DFT results

zinc-blende GaAs (F-43m), (Te_As–V_Ga) defect complex, spin-polarized, total moment 1 μB at charge state -1 and 0 μB at charge state -2
functional: DD-r2SCAN + one-dimensional multiphonon theory with HSE06 coupling
remark: from an extrapolated curve; other routes probably dominate; such values missed their lab check badly, and real capture can be far faster
direct multiphonon capture cross-section at 300 K (electron capture at charge -1): 4e-20 cm²

diamond-cubic Ge (Fd-3m), (N_Ge–O_i) defect complex, at the measured lattice, charge 0, spin 1/2, about C1 symmetry, nucleus: Ge with 4 Ge at 2.45 Å, 4.03 Å from the atom with the most spin, the higher in isotropic coupling's size of 2 such
functional: HSE06
remark: the isotropic part lacks core polarization
principal ⁷³Ge hyperfine value (smallest in size): -13.2 MHz
principal ⁷³Ge hyperfine value (middle in size): -13.7 MHz
principal ⁷³Ge hyperfine value (largest in size): -19.1 MHz

monoclinic ZrO2 (P21/c), C on O's site next to Si on Zr's site, charge -1, spin 1/2, on the O site with 4 Zr at a mean 2.21 Å, about C1 symmetry, nucleus: Zr with 6 O at 2.07 to 2.31 Å and 1 C at 2.57 Å, 2.57 Å from the atom with the most spin
functional: r2SCAN on HSE06 geometries
remark: this charge is never the stable one; the isotropic part lacks core polarization; in a test radical the isotropic part was over 25% off the all-electron value
axial ⁹¹Zr hyperfine coupling b (A∥ = a + 2b): -2.15 MHz

BiSbTe3 (P2/m), Nb on Sb's site, an ordered alloy, with the pure elements as reservoirs
functional: HSE06
remark: an unsure finite-size correction; a hybrid suits this metal reservoir poorly; not checked against measurements
formation energy with Fermi level in mid gap: -0.35 eV
most stable charge with Fermi level in mid gap: 0.00 e
formation energy with Fermi level at valence band top (charge +2): -0.72 eV
formation energy with Fermi level at valence band top (charge +1): -0.61 eV
formation energy with Fermi level at valence band top (charge 0): -0.35 eV
formation energy with Fermi level at valence band top (charge -1): 0.20 eV

Cl dopant at the O site of amorphous In-Ga-O with cation ratio In:Ga = 3:1, O site, d(Ga–O) = 1.81, 1.99 Å and d(In–O) = 2.10 Å in the defect-free cell
functional: HSE06 (relaxed in HSE06)
remark: a learned potential made the glass; not checked against measurements; one site in one model
Fermi level, counted upwards from the conduction band minimum, at which the ion takes two electrons and parts into a neutral O vacancy and a distant ion (charge +1): 0.46 eV

reaction Al(N(CH3)2)(iPr-amd)* → Al(N(CH3)2)* + iPr-amd* on Al-terminated NiAl(100), iPr-amd: N,N'-diisopropylacetamidinate
functional: rev-vdW-DF2
remark: this method puts whole depositions too far uphill
reaction energy (each species adsorbed separately): -0.58 eV

holmium-doped ZrO2 in the polar Pca2_1 phase, Ho on 12.5% of cation sites with compensating V_O on 3.12% of O sites, cell and ions relaxed to zero stress, single Zr28Ho4O62 SQS cell, single-domain state, 1 along the long axis, 3 along P measured from the fluorite phase
functional: r2SCAN+rVV10
remark: not checked against measurements; a more distorted form of the stress-free polar phase is lower
elastic constant C44: 71 GPa
elastic constant C55: 68 GPa
elastic constant C66: 100 GPa

an O vacancy with added 2 H near the interface of orthorhombic Hf0.5Zr0.5O2(100) on amorphous SiO2, 5.7 Å into the amorphous SiO2 from interface 1
functional: HISS
remark: one site in one model; a metastable level in HSE06; the passivant doesn't stay bonded at the defect; includes a wider rearrangement of the stack; the same calculation in HSE06 missed its lab check
transition level above valence band of orthorhombic Hf0.5Zr0.5O2 (+4/+3): 2.41 eV

RuSi (Pm-3m), free-standing (111) nanofilm (thickness 1.09 nm), 13 atomic layers thick, Si-terminated top and bottom, current in the [10-1] direction at 300 K
functional: PBEsol on rescaled r2SCAN geometries
remark: not checked against measurements
ballistic conductance per width: 7.81 G₀/nm
ballistic conductance per cross-sectional area: 0.554 ×10¹⁵ S/m²
ratio to the bulk's ballistic conductance per area: 1.23
ratio to the bulk's conductivity (at the same constant relaxation time): 0.925

H in-diffusion at the Si-terminated (011) surface of MnP-type RhSi, axes b < a < c, the most weakly bound atom of an adsorbed layer of 10.1 H atoms/nm² (8 per cell), with the others left on the surface, from its most stable site on the surface to that up to 2.15 Å deep, no tunneling
functional: BEEF-vdW + harmonic transition-state theory on rescaled rev-vdW-DF2 geometries and vibrations
remark: not checked against measurements
log10 of the rate constant in s⁻¹ (200 °C): 2.0
log10 of the rate constant in s⁻¹ (300 °C): 3.8
log10 of the rate constant in s⁻¹ (400 °C): 5.2

amorphous GeSe, reaction Ge-Se + NH3 → Ge-NH2 + H-Se of one molecule with one Ge-Se bond, at one 2.4 Å bond picked as typical, with the attacked Ge bonded to 2 Se and 2 Ge, and the leaving Se to 2 Ge at an angle of 94° to the bond
functional: rev-vdW-DF2 on r2SCAN+rVV10 geometries
remark: barely checked against measurements; a learned potential made the glass; other bonds change too; probably about 0.2 eV too low, to judge by coupled cluster on molecules; a higher saddle may lie on the way
transition-state energy (relative to the free gas and the empty glass): 1.56 eV
activation barrier (from the molecule's lowest state beside the bond): 1.26 eV

amorphous ternary oxide containing gallium and zinc in a mole ratio of 2 to 1, Ga atom (bonded to 4 O; 3.78 Å from the defect) at an O vacancy (charge +2; the missing O was bonded to 3 Ga; nearest metals Ga at 2.0 Å, Ga at 2.5 Å, Ga at 3.1 Å, Ga at 3.5 Å and Ga at 3.5 Å)
functional: HSE06 on r2SCAN geometries
remark: such values missed their lab check; a learned potential made the glass
quadrupole coupling C_Q of ⁷¹Ga: 18.3 MHz

Al4Sb3As (P-43m), point defect Ni_Al, ordered alloy, under the most favorable growth conditions for the defect, Δμ_Ni = -0.86 eV and Δμ_Al = -0.48 eV relative to the elemental phases
functional: r2SCAN+rVV10 with HSE06 band edges
remark: the defect may not keep this charge in a larger cell; not checked against measurements
formation energy with Fermi level at valence band top (charge +2): 3.09 eV

Si dangling bond (backed by two O and one Si) with added S near the interface of SiO2 on Si0.75Ge0.25(110) strained to Si, at a depth of 1.4 Å in amorphous SiO2 from interface 1
functional: HSE06
remark: one site in one model; the passivant also bonds to other atoms
net spin moment (charge state 0): 1 μB
length of the S atom's shortest bond, to Si (charge state 0): 2.133 Å
intrinsic atomic orbital (IAO) charge of the S atom (charge state 0): -0.37 e
largest Hirshfeld spin of one atom, on Si (charge state 0): 0.30 μB

hydroxylated (-111) surface of monoclinic HfO2 (2.3 terminal OH/nm², 2.3 bridging OH/nm², 2.3 H2O/nm²), surface Hf atom (bonded to 6 O, and to Cl of the adsorbate; 1.9 Å below the adsorbate-free surface's top heavy atom; one of 2 alike) beside reacted SiCl4 (split into Cl3Si (on Hf and O) and Cl (with no bond to the surface)), coverage = 0.76/nm2
functional: r2SCAN on r2SCAN+rVV10 geometries
remark: other products may be lower
Bader charge of Hf (ground state): 2.64 e
Bader charge of Hf (with the core hole, counting its charge): 2.77 e

wurtzite ZnO, (N_O–Si_Zn) defect complex, Cs geometry, charge q = +1
functional: RPBE at r2SCAN's lattice
mean distance from Si to 3 O neighbours (for the defect's Si): 1.693 Å
bond length N-Si (at the defect): 1.691 Å